{"compound": "Mg5ScAl7Si5N18", "space_group": "#1", "method": "a learned potential, harmonic, on a structure that the potential relaxed and DFT didn't", "MLIP-predicted lowest ω_opt(Γ) (< 0 if imaginary) [cm-1]": 127, "ML-potential frequency of the top Gamma-point phonon excluding the LO shift [cm-1]": 1029, "lowest cell-doubling zone-boundary phonon frequency (MLIP, imaginary modes shown as negative) [cm-1]": 66, "wavenumber of the largest imaginary mode from a machine-learned force field (written as negative, 0 if absent) [cm-1]": 0, "maximum phonon frequency (machine-learning potential) [cm-1]": 1084, "average vibrational frequency calculated with a machine-learned force field [cm-1]": 526}
{"compound": "Ba2HfPoO6", "space_group": "R-3", "method": "HSE06", "volume per atom [Å³/atom]": 15.7}
{"compound": "HfTiCF2", "space_group": "#156", "method": "r2SCAN+rVV10", "planar-surface αs [%]": 45, "negative of the ratio of the real to the imaginary part of the permittivity at 633 nm": 0.00, "spectral reflectance at 633 nm [%]": 59}
{"compound": "NbSeCl", "space_group": "#160", "method": "r2SCAN+D4", "density [g/cc]": 5.12, "formation energy ΔEcp relative to the most competing phases [meV atom⁻¹]": 49}
{"compound": "TlIn2GaSe4", "space_group": "I222", "method": "r2SCAN+rVV10", "volume per atom [Å³/atom]": 26.6}
{"compound": "LaZnSbO", "space_group": "#129", "method": "HSE06", "calculated Eg (direct) [eV]": 0.58}
{"compound": "AlB4O6N", "space_group": "P63mc", "method": "HSE06", "calculated band gap [eV]": 9.66}
{"compound": "CsCuO2", "space_group": "Cmcm", "method": "HSE06", "remark": "without LO-TO splitting", "highest Γ-point phonon frequency [cm-1]": 700}
{"compound": "Ca4N2IBr", "space_group": "R-3m", "method": "r2SCAN", "E_form [eV/atom]": -1.51}
{"compound": "Tb3AlSi3O12", "space_group": "#206", "method": "r2SCAN", "remark": "4f moments left out", "total magnetic moment per atom [μB/atom]": 0.00}
{"compound": "CaPI", "space_group": "#11", "method": "rev-vdW-DF2", "density [g/cc]": 4.01, "formation energy ΔEcp relative to the most competing phases [meV atom⁻¹]": 68, "Fermi-level density of states [per eV per atom]": 0.09}
{"compound": "PbCl2-type BaBrCl", "space_group": "Pnma", "method": "r2SCAN+D3", "E_form [eV/atom]": -2.83}
{"compound": "Lu2Br2Cl", "space_group": "#12", "method": "derived from a calculation of effective masses (r2SCAN on HSE06+D3's structure, without spin-orbit coupling)", "limited conduction-band density-of-states mass md from r²SCAN [m₀]": 2.20}
{"compound": "Na2PdCl5", "space_group": "#2", "method": "r2SCAN+rVV10", "total magnetic moment per atom [μB/atom]": 0.00}
{"compound": "LiLaTa2O7", "space_group": "#119", "method": "r2SCAN", "clamped-ion dielectric permittivity ε(∞)": 4.05, "lowest optical phonon frequency at Γ [cm-1]": 70, "ω_max(Γ) with LO–TO splitting [cm-1]": 932, "mean infrared-active phonon frequency [cm-1]": 96}
{"compound": "Rb2HfBr6", "space_group": "#164", "method": "r2SCAN", "electronic part of the relative permittivity at the r²SCAN level": 3.35}